[B3LYP-D4/C-PCM] Ge–O bond cleavage in Ge(OH)-OGeOH (a cluster model of GeO) by F⁻ in aqueous solution, 3 extra explicit H2O, [etchant] = 1 M, associative pathway (remark: this method missed its lab check; counts from a minimum that may not be reached): Gibbs energy rise at 25 °C (between the two points that set ωB97M-V's barrier) = 57.3 kJ/mol
[B3LYP-D4/C-PCM] HF₂⁻-induced Si–Si cleavage of SiH₂(SiH₃)-SiH₃ in water (cluster model for Si), etchant 1 mol dm⁻³, 1 additional explicit solvent water, associative mechanism (remark: this method missed its lab check; with so few waters the barrier may be far off): Gibbs energy rise at 25 °C (between the two points that set ωB97M-V's barrier) = 121.1 kJ/mol
[B3LYP-D4/C-PCM] the aqueous cleavage of the Zn-O bond of Zn(OH)(H2O)2-OSn(OH)3 (a cluster model of an oxide of In, Ga, Zn or Sn, such as IGZO or ITO) by H2O2 (keeping its O-O bond), 3 further explicit waters, etchant at 1 mol/L, a path on which the metal first binds the new group (remark: this method missed its lab check; the metal has fewer neighbors than in many solids, so may react far more easily than its film; the metal may hold too few waters; ωB97M-V's barriers on metals are below measured ones; forms with a further bridge, which can be much lower, were left out): Gibbs energy rise at 25 °C (between the two points that set ωB97M-V's barrier) = 43.0 kJ/mol
[B3LYP-D4/C-PCM] rupture of the Si–N linkage of Si(NHSiH₃)₂F-NHSiH₃, a molecular model of silicon nitride, by HF together with H₃PO₄ in aqueous medium, microsolvated by 3 additional H2O, c(preassociated etchant) = 1 mol/L, associative path (remark: this method missed its lab check; another of the molecules may react from a side branch more easily; rough, as its top isn't a saddle; ωB97M-V's Si-N barriers are far below those from measured etch rates): Gibbs energy rise at 25 °C (between the two points that set ωB97M-V's barrier) = 37.3 kJ/mol
[B3LYP-D4/C-PCM] aqueous cleavage of the Ge-O bond of Ge(GeH3)2(OH)-OGeH3 (a cluster model of germanium's native oxide) by F⁻, 3 extra explicit H2O, [etchant] = 1 M, associative pathway (remark: this method missed its lab check): Gibbs energy rise at 25 °C (between the two points that set ωB97M-V's barrier) = 75.4 kJ/mol
[B3LYP-D4/C-PCM] reaction of aqueous HF plus H₃O⁺ that breaks the Hf–N bond in a Hf(OH)₃-NH₂ cluster representing the oxidized surface of hafnium nitride, extra explicit H2O: 3, etchant: 1 mol/L, preassociated, pathway: metal binds incoming ligand first (remark: this method missed its lab check; the metal has fewer neighbors than in many solids, so may react far more easily than its film; the metal may hold too few waters; ωB97M-V's barriers on metals are below measured ones): Gibbs energy rise at 25 °C (between the two points that set ωB97M-V's barrier) = 52.2 kJ/mol
[B3LYP-D4/C-PCM] peroxyacetic acid/HF oxidation of the Si-Si bond in the silicon cluster model SiH₂F-SiH₃, in water, 3 additional explicit water molecules, 1 M preassociated etchant, stepwise oxidation (remark: this method missed its lab check): Gibbs energy rise at 25 °C (between the two points that set ωB97M-V's barrier) = 58.5 kJ/mol
[B3LYP-D4/C-PCM] Sc–O bond scission in Sc(OH)F(H₂O)-OSc(OH)₂(H₂O), a molecular model of Sc₂O₃, via acidic hydrolysis with H₃O⁺ in water, 3 additional explicit water molecules, 1 M etchant, hydrolysis (remark: this method missed its lab check; the metal has fewer neighbors than in many solids, so may react far more easily than its film; the metal may hold too few waters; ωB97M-V's barriers on metals are below measured ones; forms with a further bridge, which can be much lower, were left out): Gibbs energy rise at 25 °C (between the two points that set ωB97M-V's barrier) = 40.2 kJ/mol
[B3LYP-D4/C-PCM] the aqueous oxidation of the Si-H bond of Si(SiH3)2F-H (a cluster model of silicon) by H2O2 with NH3, 3 further explicit waters, etchant at 1 mol/L, its parts already together, multistep oxidation (remark: this method missed its lab check): Gibbs energy rise at 25 °C (between the two points that set ωB97M-V's barrier) = 57.1 kJ/mol
[B3LYP-D4/C-PCM] Ge–Si bond oxidation by aqueous H₂O₂/NH₃ in the GeH₃-SiH₃ cluster model of SiGe, 3 additional explicit water molecules, 1 M preassociated etchant, stepwise oxidation (remark: this method missed its lab check; ωB97M-V's barriers for Ge and SiGe are far above those from measured etch rates): Gibbs energy rise at 25 °C (between the two points that set ωB97M-V's barrier) = 82.6 kJ/mol
[B3LYP-D4/C-PCM] F⁻-mediated oxidation of the Si-H linkage of cluster SiH₂(GeH₃)-H (SiGe model) by H₂O₂ in H2O, 3 additional explicit water molecules, 1 M preassociated etchant, stepwise oxidation (remark: this method missed its lab check): Gibbs energy rise at 25 °C (between the two points that set ωB97M-V's barrier) = 117.3 kJ/mol
[B3LYP-D4/C-PCM] breaking of the silicon-silicon bond in Si(SiH₃)(OH)₂-SiH₃ (a molecular model of silicon) by the F⁻ ion in water, no further explicit waters, etchant at 1 mol/L, associative path (remark: this method missed its lab check; with so few waters the barrier may be far off): Gibbs energy rise at 25 °C (between the two points that set ωB97M-V's barrier) = 32.1 kJ/mol
[B3LYP-D4/C-PCM] Ge-Ge bond of the germanium cluster model GeH₂(OH)-GeH₃ undergoing oxidation by H₂O₂ plus HF in aqueous solution, 3 additional explicit water molecules, 1 M preassociated etchant, stepwise oxidation (remark: this method missed its lab check; ωB97M-V's barriers for Ge and SiGe are far above those from measured etch rates): Gibbs energy rise at 25 °C (between the two points that set ωB97M-V's barrier) = 98.0 kJ/mol
[B3LYP-D4/C-PCM] solution-phase Si-Si bond oxidation of SiF₃-SiH₂OH (Si cluster model, oxidizer: H₂O₂, solvent: water), reactants plus 3 explicit H2O, etchant conc. 1 M, multistep oxidative route (remark: this method missed its lab check): Gibbs energy rise at 25 °C (between the two points that set ωB97M-V's barrier) = 29.9 kJ/mol
[B3LYP-D4/C-PCM] aqueous cleavage of the Si-N bond of Si(SiH3)2(NH2)-NHSiH3 (a cluster model of silicon-rich nitride) by water (helped by H3PO4), 3 extra explicit H2O, [etchant] = 1 M, associative pathway (remark: this method missed its lab check; probably overstates the barrier, as another protonated group would leave first; ωB97M-V's Si-N barriers are far below those from measured etch rates): Gibbs energy rise at 25 °C (between the two points that set ωB97M-V's barrier) = 50.9 kJ/mol
[B3LYP-D4/C-PCM] the aqueous cleavage of the Ge-O bond of Ge(OH)3-OH by H2O2 (keeping its O-O bond), 3 further explicit waters, etchant at 1 mol/L, associative path (remark: this method missed its lab check): Gibbs energy rise at 25 °C (between the two points that set ωB97M-V's barrier) = 46.6 kJ/mol
[B3LYP-D4/C-PCM] SiF₃-H Si-H oxidation by H₂O₂ with HCl, aqueous, 3 additional explicit water molecules, 1 M preassociated etchant, stepwise oxidation (remark: this method missed its lab check): Gibbs energy rise at 25 °C (between the two points that set ωB97M-V's barrier) = 69.3 kJ/mol
[B3LYP-D4/C-PCM] aqueous cleavage of the Si-N bond of Si(SiH3)3-NHSiH3 (a cluster model of silicon-rich nitride) by F⁻, 3 extra explicit H2O, [etchant] = 1 M, associative pathway (remark: this method missed its lab check; the vibrations don't confirm a saddle; ωB97M-V's Si-N barriers are far below those from measured etch rates): Gibbs energy rise at 25 °C (between the two points that set ωB97M-V's barrier) = 92.0 kJ/mol
[B3LYP-D4/C-PCM] aqueous oxidation of the Si-H bond of Si-H on the dimer of a nine-atom cage cut from Si(100) and capped with H (a cluster model of silicon) by peracetic acid, one-step oxidation, [etchant] = 1 M, 3 extra explicit H2O (remark: this method missed its lab check): Gibbs energy rise at 25 °C (between the two points that set ωB97M-V's barrier) = 123.2 kJ/mol
[B3LYP-D4/C-PCM] HF₂⁻-induced Si–Si cleavage of Si(OH)₃-SiH₂F in water (cluster model for Si), 3 extra explicit H2O, [etchant] = 1 M, associative pathway (remark: this method missed its lab check): Gibbs energy rise at 25 °C (between the two points that set ωB97M-V's barrier) = 73.3 kJ/mol
[B3LYP-D4/C-PCM] In–O bond scission in In(OH)₂(H₂O)-OIn(OH)₂(H₂O), a molecular model of In₂O₃, via acidic hydrolysis with H₃O⁺ in water, 3 additional explicit water molecules, 1 M etchant, hydrolysis (remark: this method missed its lab check; the metal has fewer neighbors than in many solids, so may react far more easily than its film; the metal may hold too few waters; ωB97M-V's barriers on metals are below measured ones; forms with a further bridge, which can be much lower, were left out): Gibbs energy rise at 25 °C (between the two points that set ωB97M-V's barrier) = 49.1 kJ/mol
[B3LYP-D4/C-PCM] splitting in aqueous solution, by the F⁻ anion with the NH₄⁺ cation, of the Si–N bond in the Si(NHSiH₃)(NH₂)₂-NH₂ cluster used to model silicon nitride, microsolvated by 3 additional H2O, c(preassociated etchant) = 1 mol/L, associative path (remark: this method missed its lab check; ωB97M-V's Si-N barriers are far below those from measured etch rates): Gibbs energy rise at 25 °C (between the two points that set ωB97M-V's barrier) = 53.0 kJ/mol
[B3LYP-D4/C-PCM] reaction of neutral HF with SiF₃-CH₂Cl in water that breaks the Si-C bond (cluster model of an as-made or post-plasma low-k film), 3 extra explicit H2O, [etchant] = 1 M, associative pathway (remark: this method missed its lab check): Gibbs energy rise at 25 °C (between the two points that set ωB97M-V's barrier) = 146.2 kJ/mol
[B3LYP-D4/C-PCM] Ge-O bond cleavage of Ge(OH)F₂-OSiH₃ (model of SiGe oxide) by H₂O₂ in water, O-O bond of the H₂O₂ preserved, 3 extra explicit H2O, [etchant] = 1 M, associative pathway (remark: this method missed its lab check; another of the molecules may react from a side branch more easily): Gibbs energy rise at 25 °C (between the two points that set ωB97M-V's barrier) = 36.6 kJ/mol
[B3LYP-D4/C-PCM] aqueous H₂SO₅ oxidation of the Si–H bond in the SiGe model cluster SiH₂(GeH₃)–H, +3 explicit H2O, [preassociated etchant] = 1 M, one-step oxidation (remark: this method missed its lab check; B3LYP-D4 and ωB97M-V disagree, so the saddle may be misplaced): Gibbs energy rise at 25 °C (between the two points that set ωB97M-V's barrier) = 102.1 kJ/mol
[B3LYP-D4/C-PCM] OH⁻-mediated Si–Ge bond scission in the SiGe model cluster SiH₂(GeH₃)-GeH₃ in water, 2 extra explicit H2O, [etchant] = 1 M, associative pathway (remark: this method missed its lab check; ωB97M-V's barriers for Ge and SiGe are far above those from measured etch rates): Gibbs energy rise at 25 °C (between the two points that set ωB97M-V's barrier) = 50.2 kJ/mol
[B3LYP-D4/C-PCM] the aqueous cleavage of the Si-O bond of SiF3-OSiH3 (a cluster model of SiO2) by H3PO4 with H3O⁺, 3 further explicit waters, etchant at 1 mol/L, its parts already together, associative path (remark: this method missed its lab check; rough, as its top isn't a saddle): Gibbs energy rise at 25 °C (between the two points that set ωB97M-V's barrier) = 51.6 kJ/mol
[B3LYP-D4/C-PCM] the aqueous cleavage of the Si-O bond of Si(CH3)2-O in the ring Si(CH3)2O(SiH2O) (a cluster model of a low-k organosilicate) by HF, 3 further explicit waters, etchant at 1 mol/L, associative path (remark: this method missed its lab check; a structure keeps a stray imaginary mode): Gibbs energy rise at 25 °C (between the two points that set ωB97M-V's barrier) = 36.8 kJ/mol
[B3LYP-D4/C-PCM] Si–O bond cleavage in Si(OH)₃-OSi(OH)₃ (a cluster model of SiO₂) by H₃PO₄ in aqueous solution, etchant 1 mol dm⁻³, 1 additional explicit solvent water, associative mechanism (remark: this method missed its lab check): Gibbs energy rise at 25 °C (between the two points that set ωB97M-V's barrier) = 89.7 kJ/mol
[B3LYP-D4/C-PCM] the aqueous cleavage of the Si-O bond of Si(NH2)(OH)2-OSiH3 (a cluster model of silicon oxynitride) by water (helped by H3PO4), 3 further explicit waters, etchant at 1 mol/L, associative path (remark: this method missed its lab check; probably overstates the barrier, as another protonated group would leave first; rough, as its top isn't a saddle): Gibbs energy rise at 25 °C (between the two points that set ωB97M-V's barrier) = 43.5 kJ/mol
[B3LYP-D4/C-PCM] the aqueous cleavage of the In-O bond of [In(OH)3-OSi(OH)3]⁻ (a cluster model of a silicate of In) by H3PO4, 3 further explicit waters, etchant at 1 mol/L, a path on which the metal first binds the new group (remark: this method missed its lab check; a structure keeps a stray imaginary mode; the metal has fewer neighbors than in many solids, so may react far more easily than its film; the metal may hold too few waters; ωB97M-V's barriers on metals are below measured ones; forms with a further bridge, which can be much lower, were left out): Gibbs energy rise at 25 °C (between the two points that set ωB97M-V's barrier) = 35.6 kJ/mol
[B3LYP-D4/C-PCM] hydrolysis of the Ge–O bond in the GeO cluster model Ge(OH)-OGeOH by H2O in aqueous solution, in neat water with 3 additional explicit waters, associative route (remark: this method missed its lab check): Gibbs energy rise at 25 °C (between the two points that set ωB97M-V's barrier) = 32.7 kJ/mol